Crystal; Symmetry; System; Functional; Remark; Result
bare a-InGaZnO₄ surface; -; "C atom (in CH3AlCl; bonded to 3 H and Al) of reacted AlMe2Cl (split into CH3AlCl (on O) and CH3 (on O)), at a coverage of 0.86/nm²"; r²SCAN on r²SCAN+rVV10 geometries; "one small patch, and a learned potential made the glass; other products may be lower"; "Bader charge of C (ground state) -0.72 e; Bader charge of C (with the core hole, counting its charge) -1.35 e; adsorbate's gain of Bader electrons with the core hole (which overstates the charge transfer) 0.09"
gaseous tris(tert-butyl)gallium (Ga(tBu)3); -; "C atom (bonded to 3 H and C; one of 9 alike), molecule in isolation"; r²SCAN on r²SCAN+rVV10 geometries; -; "Bader charge of C (ground state) 0.03 e; Bader charge of C (with the core hole, counting its charge) -1.08 e; range of the initial-state C 1s shifts over the like atoms (highest less lowest) 0.18 eV"
orthorhombic titanium monosilicide; Pnma, #62; one C atom captured by the Si monovacancy, 7 Ti and 2 Si around the carbon atom; r2SCAN; -; "Bader charge of C -1.75 e; Bader volume of C 14.2 Å³"
amorphous Al2O3 with 7.2 F per nm²; -; "C atom (bonded to 3 H and N; one of 2 alike) of intact adsorbed SiMe3(NMe2), coverage 0.90 per nm²"; r²SCAN on r²SCAN+rVV10 geometries; "one small patch, and a learned potential made the glass; the surface is metastable, as it has a lower form; a bond of the surface opens"; "Bader charge of C (ground state) 0.21 e; Bader charge of C (with the core hole, counting its charge) -0.81 e; adsorbate's gain of Bader electrons with the core hole (which overstates the charge transfer) 0.08; range of the initial-state C 1s shifts over the like atoms (highest less lowest) 0.33 eV"